Compound, Space group, System, Method, Remark, Result, experiment
ordered Cs₀.₅Li₀.₅O, C2/c, -, GW (G0W0@r²SCAN), "doubtful: the k-points may have missed a band edge, or a crossing of bands", calculated smallest direct gap 5.098 eV, -
Cd4MgSTe4, Cm, -, PET-OMAD-S (machine-learned potential), -, shear modulus (Hill average) 13.92 GPa; Young's modulus (Hill average) 37.57 GPa; Poisson's ratio (Hill average) 0.349; longitudinal speed of sound in a polycrystal 3.367 km/s; transverse speed of sound in a polycrystal 1.620 km/s; elastic Debye temperature 171.1 K, -
C7H8O2Te, P-1, -, HSE06+D3, -, calculated smallest direct gap 2.994 eV, -
Zr₄FeNiSb₂, Pm, -, DFT (r2SCAN), -, volume 19.9 Å³/atom, -
Mg2Zn2SSe3, P-421m, -, DFT (LDA), -, volume 22.6 Å³/atom, -
MnRh₅Co₂, I4/mmm, -, MACE-MPA-0 (machine-learned potential), -, lowest optical phonon at the zone centre (negative if imaginary) 115.7 cm⁻¹, -
NiGeTe₂, P4/nmm, -, PBEsol+DMFT, -, largest lasting moment of a d shell in the paramagnet 0.016 μB; largest instantaneous moment of a d shell 0.637 μB; mass enhancement of the quasiparticles 1.009, -
Ti₂BiAs, R3̄m, lattice fixed to that of Zr₂BiAs, SCAN+rVV10, -, density of states within about 0.2 eV of the Fermi level 0.735 states/eV per atom; mean Fermi velocity 2.482 10⁵ m/s, -
TiSi3NbC5, P3m1, +1% uniaxial strain along [0001], DFT (r2SCAN), -, volume 11.7 Å³/atom, -
BeSe2, P63/mmc, at 2 GPa, GFN1-xTB (tight binding), -, enthalpy relative to the Pnnm structure 7.490 meV/atom, -
1T-HfS₂, -, -, rev-vdW-DF2, -, electron effective mass 0.56 m_e, -
C₃H₅AuClN, P2₁/m, under 2 GPa, r²SCAN+D3(BJ), -, volume 10.7 Å³/atom, -
In5AlP4As2, P3m1, +2% biaxial strain in the (11-20) plane, hybrid DFT (HSE06), -, volume 26.4 Å³/atom, -
Co₂NiAl₂, R3m, -, HSE12, -, magnetic moment 0.84 μB/atom, -
TaSn₂SSe₅, P3m1, -, rev-vdW-DF2, -, volume 24.2 Å³/atom, -
C₅H₃ClN₂O₂, P1, under 4 GPa, HSE06+D3(BJ), -, calculated band gap 3.34 eV, -
chalcopyrite CuAlS₂, -, -, PET-OMAD-S (machine-learned potential), -, bulk modulus 87 GPa, bulk modulus 94 GPa (chalcopyrite)
CO2-III, Cmce, at 1 GPa, HSE06+D3, doubtful: two programs disagree under rVV10, lattice constant b 4.797 Å; change in volume -9.454 %, -
CsInMo₂O₈, P3̄m1, -2.4% uniaxial deformation along [112̄0], DFT-PBEsol, -, "energy relative to the unstrained cell 2.153 meV/atom; uniaxial stress, positive in tension -1.306 GPa", -
ordered Ta₀.₇₅Nb₀.₂₅, Cmcm, under +3.38% shear between [001] and [100], DFT (r2SCAN), -, density of states within about 0.2 eV of the Fermi level 1.258 states/eV per atom; energy relative to the unstrained cell 4.477 meV/atom; shear stress 2.296 GPa, -
C₁₀H₆In₂F₄N₄, C2/m, -, HSE06+D3, -, volume 13.0 Å³/atom, -
SbNiF₆, R3̄, under 3 GPa, DFT (r2SCAN), -, magnetic moment 0.14 μB/atom, -
ordered ScTe₀.₇₅Se₀.₂₅, Pm3̄m, "Imma-type order, 50% pairs of dissimilar atoms", DFT (r2SCAN), -, formation energy -1.36 eV/atom, -
Be₄Mg₂SeTe₅, Cm, -, BEEF-vdW, doubtful, hole mass (harmonic mean over directions) 0.399 m_e, -
MgPbSnTe3, P3m1, -1.5% uniaxial strain along [0001], hybrid DFT (HSE06), -, lattice constant a 4.460 Å; lattice constant c 10.73 Å; density 6.585 g/cm³; mean distance to the nearest neighbour 3.091 Å; shortest distance from Pb to its first shell of neighbours 3.208 Å; longest distance from Pb to its first shell of neighbours 3.259 Å, -
Ba2PtCu, P21/m, -, DFT (r2SCAN), -, shortest distance from Pt to another atom 2.635 Å, -
Rb2SnH5F, I4mm, -, HSE06+BSE, -, binding energy of the lowest direct exciton 0.866 eV, -
Zr₈W, I4/mmm, -, DFT (r2SCAN), -, formation energy 0.13 eV/atom, -
LiAg₃HfTe₄, P4̄3m, -, DFT (r2SCAN), -, volume 30.4 Å³/atom, -
Ca₂ZrO₄, I4/mmm, -, DFT-PBEsol, doubtful, electron effective mass 0.52 m_e, -
Ba₂SnO₂Te₂, P2₁/m, -, DFT-PBEsol, -, calculated smallest direct gap 1.115 eV, -
AgSbSe, Pnma, -1.6% uniaxial deformation along [001], SG4, -, volume 28.3 Å³/atom, -